First-principles data

PbAl2HfO6 [Amm2] was studied in CAM-B3LYP, where its onset of strong absorption (10 per μm) equals 7.981 eV, its reflectance at 589 nm equals 9.114 %, its refractive index at 589 nm equals 1.865, its extinction coefficient at 589 nm equals 0.000, its refractive index at 193 nm equals 2.085 and its extinction coefficient at 193 nm equals 0.000.